Au5Pt2Ba12 in C2/m by r²SCAN → Vzz(Pt) 5.00 ×10²¹ V/m², Pt quadrupolar asymmetry parameter ηQ 0.26
UK2Rb3O6 in C2/m by r²SCAN shifted to the HSE06 gap → computed E_onset − Eg 0.02 eV, α_dir(589 nm) 0.00 per μm, η_max of an ideal 0.5 μm thick solar cell (direct transitions only) 19.9 %
Zn6AuCo in P-1 by r²SCAN → net spin moment 0.00 μB per atom
Ni9V2Sb in P4/mmm by r²SCAN+SOC → magnetocrystalline anisotropy constant 0.0032 MJ/m³, magneto-crystalline anisotropy energy E_MCA 0.0014 meV per magnetic atom
potassium bromide (001)/tin (100) interface by r²SCAN+rVV10 → equilibrium interface separation deq 3.55 Å
germanium (110)/iron diselenide (101) heterojunction by r²SCAN+rVV10 with HSE06 band edges → valence band offset Ev(Ge) − Ev(FeSe2) 0.75 eV, conduction band offset Ec(Ge) − Ec(FeSe2) -0.13 eV
MnSbSe4 in P2/m by r²SCAN+SOC → magnetocrystalline anisotropy constant 0.51 MJ/m³, magneto-crystalline anisotropy energy E_MCA 0.46 meV per magnetic atom, anisotropy field 5.8 T, magnetic hardness parameter κ 3.64, theoretical maximum energy product 10 kJ/m³
NaNiIO6 in P312 by r²SCAN → rms thermal displacement of O atoms parallel to c at 298 K 0.096 Å, rms displacement of O perpendicular to c at 298 K 0.081 Å
AlIr2Sc in P4/mmm, 193Ir Mössbauer spectrum by r²SCAN → Ir Mössbauer ΔEQ -0.90 mm/s, Vzz(Ir) -5.84 ×10²¹ V/m², Ir quadrupolar asymmetry parameter ηQ 0.00
Zn3HgTe4 in Pmn21 by r²SCAN+rVV10 and r²SCAN → hole-polaron mass m_pol 0.53 mₑ
Fe3Rh3Pt2 in Pmmm by r²SCAN+SOC → anisotropy field 17 T
BeCd4Te5 in I-4 by r²SCAN+rVV10 → one-dimensional r.m.s. amplitude of vibration of cadmium atoms at 0 K 0.048 Å, one-dimensional r.m.s. amplitude of vibration of beryllium atoms at 0 K 0.074 Å, one-dimensional r.m.s. amplitude of vibration of tellurium atoms at 0 K 0.041 Å
Ta6SnSb in Pm-3 by r²SCAN → lowest plasmon frequency 18.83 eV
MnHf6Se2 in P-62m by r²SCAN+SOC → Mn orbital magnetic moment (spin quantization axis along c) -0.005 μ_B, orbital moment per Mn atom (M ∥ a) -0.024 μ_B
In8Ba in I4/mmm by r²SCAN → AU 1.6
K2N2F in C2/m by r²SCAN → ΔHf -1.26 eV per atom
Al0.375Ga0.625As0.25Sb0.75/In0.25Al0.75As0.25Sb0.75 heterojunction, pseudomorphic on InAs(001) by HSE06+SOC → conduction band offset Ec(In0.25Al0.75As0.25Sb0.75) − Ec(Al0.375Ga0.625As0.25Sb0.75) 0.349 eV, computed Eg(Al0.375Ga0.625As0.25Sb0.75) 0.948 eV
AuPt4Y2Si3 in P-4m2, 197Au Mössbauer spectrum by r²SCAN → Au Mössbauer ΔEQ -0.82 mm/s, Vzz(Au) -7.71 ×10²¹ V/m², Au quadrupolar asymmetry parameter ηQ 0.00
InLaTe2 in Amm2 by HSE06+SOC → undoped b-axis Seebeck coefficient at room temperature 29 μV K⁻¹
SnZnO2 in C2/m by r²SCAN+SOC → intrinsic electrical conductivity in the most conductive direction divided by the relaxation time at 900 K 0.00012 ×10¹⁸ per Ω m s, second-largest principal value of intrinsic σ/τ at 900 K 0.00011 ×10¹⁸ per Ω m s, σ/τ (no doping, third principal direction, T = 900 K) 5.7e-05 ×10¹⁸ per Ω m s
Ti6CrBi2 in P-62m by r²SCAN+SOC → μ_orb of Cr (spins ∥ b) -0.014 μ_B, m_orb(Cr) for M ∥ [210] -0.016 μ_B
Sr4BaS5 in Immm, holes by HSE06+SOC → (S²σ/τ)_max at room temperature subject to abs(S) ≥ 100 μV/K 15 ×10¹⁰ W/(m K² s)
AuCo2Th2 in Cmmm, 197Au Mössbauer spectrum by r²SCAN → Au Mössbauer ΔEQ -4.51 mm/s, Vzz(Au) -42.5 ×10²¹ V/m², Au quadrupolar asymmetry parameter ηQ 0.07
Pd7Se4 (010)/magnesium ditelluride (100) by r²SCAN+rVV10 (remark: this method failed a lab check: work of separation) → work per unit area to separate the interface into two free surfaces 0.90 J/m²
TiPbO4 in I41md, electrons by HSE06+SOC → Seebeck coefficient S at T = 900 K and doping concentration 1e+18 cm⁻³ -588 μV K⁻¹, Seebeck coefficient S at T = 900 K and doping concentration 1e+19 cm⁻³ -393 μV K⁻¹, Seebeck coefficient S at T = 900 K and doping concentration 1e+20 cm⁻³ -221 μV K⁻¹, Seebeck coefficient S at T = 900 K and doping concentration 1e+21 cm⁻³ -97 μV K⁻¹
Pt6Ni3La2Ca in R-3m by r²SCAN → Vzz(Pt) -26.6 ×10²¹ V/m², Pt quadrupolar asymmetry parameter ηQ 0.20
Ga2AsP (001) [zincblende (100)]/zinc germanium arsenide (100) heterojunction, coincidence cell 3 by r²SCAN+rVV10 with dielectric-dependent hybrid r²SCAN band edges (remark: not checked against measurements) → valence band offset Ev(Ga2AsP) − Ev(ZnGeAs2) -0.34 eV, conduction band offset Ec(Ga2AsP) − Ec(ZnGeAs2) 0.53 eV
GaCsS2-mC16 in C2/c, electrons by HSE06+SOC → Seebeck coefficient S at T = 900 K and doping concentration 1e+21 cm⁻³ -138 μV K⁻¹
MnScGe in P-62m by r²SCAN+SOC → magnetocrystalline anisotropy constant 0.25 MJ/m³, magneto-crystalline anisotropy energy E_MCA 0.080 meV per magnetic atom
Ga6IrNiBa2 in R-3m by r²SCAN → Vzz(Ir) 2.08 ×10²¹ V/m², Ir quadrupolar asymmetry parameter ηQ 0.00, unsigned quadrupole coupling constant (QCC) of Ir 41.1 MHz, highest nuclear quadrupole resonance frequency of iridium 20.5 MHz
AlPdNiMn in I-4m2 by r²SCAN+SOC → Mn orbital magnetic moment (spin quantization axis along c) 0.017 μ_B, orbital moment per Mn atom (M ∥ a) 0.014 μ_B, orbital moment per Pd atom (M ∥ a) 0.015 μ_B
SnAuPtPd in I-4m2, 197Au Mössbauer spectrum by r²SCAN → Au Mössbauer ΔEQ -1.26 mm/s, Vzz(Au) -11.9 ×10²¹ V/m², Au quadrupolar asymmetry parameter ηQ 0.00